At the PBEsol level, ScAl3C3 in P6_3/mmc (uniaxial strain ∥ [0001]: -0.5%) shows an average lateral strain of 0.075 %.

At the rSCAN level, a sheet of InCl3 (remark: doubtful) shows a hole effective mass (harmonic mean over directions) of 2.067 m_e.

At the PBE level, ordered Hf0.25Ti0.75O2 in C2/m (uniaxial strain ∥ [001]: +1.6%) shows a cell parameter a of 9.291 Å, a b lattice parameter of 6.066 Å, a lattice parameter c of 4.783 Å, a ρ_calc of 5.545 g/cm3, an average nearest-neighbor distance ⟨dNN⟩ of 1.974 Å and a shortest bond length from Ti to its first coordination sphere of 1.951 Å.

According to PBE, ordered MoSe0.25Te1.75 in P3m1 (remark: doubtful: it includes the strain energy of another functional's geometry) has a ΔHf of -0.32 eV/atom.

According to PBE, Cr2W3N5 in P-6m2 has a density of electronic states g(E) within roughly 0.2 eV on either side of the Fermi level of 0.666 states/eV per atom.

According to PBEsol, Ca3CTe in Pm-3m (uniaxial strain ∥ [001]: -0.75%) (remark: without LO-TO splitting) has a highest optical phonon frequency at Γ of 369 cm⁻¹.

According to PBEsol, Mg2GeSiO6 in Cc has a me* of 0.41 m_e.

At the PW91 level, Li2TaNbO6 in C2/m (remark: doubtful: it includes the strain energy of another functional's geometry) shows a ΔHf of -2.65 eV/atom.